Computed values

iridium(III) fluoride (space group Fd-3m) / r²SCAN / specific heat at constant volume at 298 K: 0.318 kJ/(kg K)